Calculated properties

stannite SnCdCu2Te4 was studied in HSE06 with spin–orbit coupling, where its S_a (undoped, 300 K) equals -314 uV/K, its S_a (undoped, 600 K) equals -190 uV/K, its S_a (undoped, 900 K) equals -127 uV/K, its S_c (undoped, 300 K) equals -268 uV/K, its S_c (undoped, 600 K) equals -136 uV/K and its S_c (undoped, 900 K) equals -69 uV/K.